First-principles data

Crystal & Symmetry & System & Method & Remark & Result \\
\hline
low quartz (SiO$_{2}$) & - & As$_{\mathrm{Si}}$–As$_{\mathrm{Si}}$ pair, charge +1, spin 1/2, about C1 symmetry, nucleus: O with 1 Si at 1.65 Å and 1 As at 1.78 Å, 1.78 Å from the atom with the most spin & HSE06 & this charge is never the stable one & ¹⁷O Fermi contact term -61.9 MHz; electron–nuclear dipolar coupling constant T for ¹⁷O (A∥ = A$_{iso}$ + 2T) -41.0 MHz; ¹⁷O quadrupole coupling constant -6.50 MHz; quadrupole asymmetry parameter 0.77; Voronoi atomic spin population ρ 0.225 electrons; s contribution to the site's PAW-sphere spin magnetisation 0.008 electrons \\
monoclinic HfO2 & P21/c & La on Hf's site next to a vacancy of O, charge -2, spin 1/2, on the O site with 3 Hf at a mean 2.08 Å, about C1 symmetry, nucleus: O with 3 Hf at 2.05 to 2.10 Å, 3.7 Å from the atom with the most spin & r²SCAN on HSE06 geometries & in a test radical the isotropic part was over 25% off the all-electron value & ¹⁷O Fermi contact term -23.7 MHz; electron–nuclear dipolar coupling constant T for ¹⁷O (A∥ = A$_{iso}$ + 2T) -4.29 MHz \\